First-principles data

When hexagonal N1 Zr1 (space group P63/mmc, #194) (ε_biax = +1.6% in the (0001) plane) is calculated with AM05, the DOS within ~0.2 eV of EF is 0.253 states/eV per atom, the E(ε) − E(0) is 11.00 meV per atom and the mean in-plane stress σ∥ (positive = tensile) is 9.219 GPa.
When monoclinic B1 Ga3 N8 Sc4 (space group Pm, #6) (under an applied pressure of 3 GPa) is calculated with HSE06, the calculated band gap is 2.97 eV.
When Si-II (ε_biax = -1% in the (001) plane) is calculated with PBEsol, the unit-cell parameter a is 4.721 angstrom, the cell length c is 2.659 angstrom, the crystal density is 3.147 g/cc, the mean nearest-neighbour distance is 2.452 angstrom, the shortest Si nearest-neighbour distance is 2.452 angstrom and the longest Si–neighbour distance in the first coordination sphere is 2.659 angstrom. Experiment gives unstrained Si (Fd-3m) a density of 2.33 g/cm³ (bulk).
When trigonal La1 O3 Y1 (space group P-3m1, #164) (ε_biax = +0.8% in the (0001) plane) is calculated with r2SCAN+D3(BJ), the average electron effective mass is 1.02 m₀.